Simulation summary

Formula; Symmetry; System; Theory; Result
Al6Sb4AsP; P2, no. 3; Sn_Sb (site 1 of 2), substitution level 1/8; PBE; "cell length a 5.982 Å; unit cell dimension b 5.990 Å; lattice parameter c 9.642 Å; average of the 4 shortest interatomic distances from the doping site 2.667 Å; relative variation of the volume per atom 0.122 %"
Cd4S3Se; P3m1, no. 156; -; PBEsol; direction-averaged hole mass mh (harmonic mean) 0.278 mₑ